Simulation summary

Calculations on the etch step (*Si)(*SiF)2SiF + HF(g) → (*Si)(*SiF)SiF2 + *SiHF (HF breaking the Si-Si chain bond) on Si(110), with one F on each top Si atom (1.25 nm² cell) with transition-state theory on HSE06-D3(BJ)//r2SCAN+rVV10 with a CCSD(T) cluster correction (remark: r2SCAN+rVV10 missed its lab check on barriers) yield a decadic logarithm of the barrier-crossing frequency per vacant site in s⁻¹ from the gas at 1 Torr and 25 °C of -31.7, a decadic logarithm of the barrier-crossing frequency per vacant site in s⁻¹ from the gas at 1 Torr and 250 °C of -16.9, a decadic logarithm of the barrier-crossing frequency per vacant site in s⁻¹ from the gas at 1 Torr and 600 °C of -8.8 and a log₁₀ of the surface reaction rate constant k (s⁻¹) from the adsorbed state at 25 °C of -25.4.